Computed values

With r2SCAN+rVV10, we obtain for Sr-doped orthorhombic Pbcn HfO$_2$ with 3.12% of cation sites doped and charge-compensating O vacancies on 1.56% of O sites (-2% biaxial strain relative to the polar phase's (001) plane, lowest-energy orientation for this phase, one Hf$_{31}$SrO$_{63}$ SQS cell) (remark: not checked against measurements) a shortest edge of the pseudocubic cell of 4.922 Å, a middle edge of the pseudocubic cell of 5.138 Å and a longest edge of the pseudocubic cell of 5.684 Å.

Calculations on an isolated 0.47 nm thick (111) slab of cubic Ag (Fm-3m, cubic) (2-layer slab at 300 K, current in the [1-21] direction) with r2SCAN (remark: not checked against measurements) yield a ballistic conductance per width of 5.70 G₀/nm, a ballistic conductance per cross-sectional area of 0.931 ×10¹⁵ S/m², a ratio to the bulk's ballistic conductance per area of 1.07 and a ratio to the bulk's conductivity (at the same constant relaxation time) of 1.05.